First-principles data

| formula | space group | theory | result |
|---|---|---|---|
| In2TiBr6 | P-31m, no. 162 | r2SCAN+rVV10 | volume 33 Å³ per atom |
| CeTa3N5 | Cmcm | DFT-PBE | net spin moment 0.0 Bohr magnetons per atom |